At the vdW-DF-cx level, Au2Cs2TeSe5 (space group C2) (remark: doubtful: it includes the strain energy of another functional's geometry) shows an energy of mixing from CsAuSe3 and CsAuTe3 in the C2/c structure of -3.47 meV/atom.